First-principles data

Compound & Symmetry & System & Functional & Result \\
\hline
Sc$_4$Pt$_2$AgZn (11$\bar{2}$0) surface & R$\bar{3}$m, no. 166 & film thickness 9.3 Å & PBEsol & WF 3.71 eV \\
Lu$_3$TlC & Pm$\bar{3}$m, no. 221 & - & TM & average DOS within approximately ±0.4 eV of the Fermi level 0.229 states/eV per atom \\
La$_4$OsRhFe$_2$Si$_8$ & Cm, no. 8 & - & PBEsol & average DOS within approximately ±0.4 eV of the Fermi level 0.547 states/eV per atom; mixing enthalpy with respect to Amm2 La$_2$OsFeSi$_4$ and Amm2 La$_2$RhFeSi$_4$ -2.676 meV/atom \\
XA-type Fe$_2$CoSi & - & V$_{Co}$[0] defect, calculated in a cell of 32 atoms & WC & average DOS within approximately ±0.4 eV of the Fermi level 0.615 states/eV per atom; spin polarisation in the vicinity of the Fermi level 12.03 %; cell spin magnetic moment 36.49 μB; largest on-site spin moment 2.523 μB \\
Ca$_2$Rh$_4$NiB$_4$ & Fmmm, no. 69 & Cu$_{Rh}$ defect (site 1 of 2), 1 out of 12 & HSE06 & average DOS within approximately ±0.4 eV of the Fermi level 0.141 states/eV per atom \\
SrCaNI (11$\bar{2}$0) surface & R$\bar{3}$m, no. 166 & film thickness 7.7 Å & PBEsol+D3(BJ) & E$_{vac}$ − E$_{VBM}$ 3.18 eV \\
Ti$_3$Ir (010) surface & Immm, no. 71 & film thickness 4.4 Å & HSE06 & WF 4.36 eV \\
Ag3SbF12 & P-1 & Cl substituting for F (site 2 of 6), 1 in 24 & r2SCAN+rVV10 & substitution energy 1.07 eV \\